Q: What does PBE0-D3(BJ)//ωB97X-D3(BJ) give for the gas-phase ion-pair formation e⁻ + Ga(allyl)2 → Ga(allyl)⁺ + allyl⁻ + e⁻ (remark: not checked against measurements)?
A: The thermodynamic threshold energy at 0 K is 7.42 eV.

Task: estimate the ωB97M-V//ωB97X-D3(BJ) result for the gas-phase ion-pair formation e⁻ + GeMe3(vinyl) → GeMe2(vinyl)⁺ + CH3⁻ + e⁻ (remark: not checked against measurements).
Answer: thermodynamic threshold energy at 0 K 9.51 eV